- Ti7MnFe16Si8 (Fm-3m), (100) surface: DFT (r2SCAN) surface energy σ 2.61 J/m^2
- cubic Ba2AlTaO6 (barium aluminum tantalate) (Fm-3m), temperature: 300: Boltzmann equation in r²SCAN average κL at 300 K (BTE, r2SCAN) 8.93 W/(m·K), lowest directional κL at 300 K (r2SCAN) 8.90 W/(m·K), lattice thermal conductivity anisotropy ratio κ_max/κ_min at 300 K (BTE, r2SCAN) 1.00, mean phonon Γ/ω at 300 K (r2SCAN BTE) 1.72 %, Wigner coherence term as a fraction of the total lattice thermal conductivity at 300 K (r2SCAN, Boltzmann transport) 4.17 %
- orthorhombic PbPdTi (Fmm2), temperature: 300: DFT (r2SCAN) max. principal κL (300 K, BTE, r2SCAN) 1.77 W/(m·K), Tr(κL)/3 of the isotopically pure material at 300 K (BTE, r2SCAN functional) 1.66 W/(m·K), four-phonon scattering fraction for heat-carrying modes at 300 K from the Boltzmann transport equation with r2SCAN 12.5 %, phonon mean free path at 50% cumulative lattice thermal conductivity at 300 K (BTE, r2SCAN) 81.0 nm, aa component of the lattice thermal conductivity tensor at 300 K (BTE with r2SCAN force constants) 1.63 W/(m·K), lattice thermal conductivity along the b axis at 300 K (BTE, r2SCAN) 1.56 W/(m·K)
- Au3NbTe4 (P-43m), temperature: 300: r²SCAN+rVV10 max. principal κL (300 K, BTE, r2SCAN) 2.64 W/(m·K), Tr(κL)/3 of the isotopically pure material at 300 K (BTE, r2SCAN functional) 2.65 W/(m·K), four-phonon scattering fraction for heat-carrying modes at 300 K from the Boltzmann transport equation with r2SCAN 22.0 %, phonon mean free path at 50% cumulative lattice thermal conductivity at 300 K (BTE, r2SCAN) 155.8 nm, aa component of the lattice thermal conductivity tensor at 300 K (BTE with r2SCAN force constants) 2.64 W/(m·K), lattice thermal conductivity along the b axis at 300 K (BTE, r2SCAN) 2.64 W/(m·K)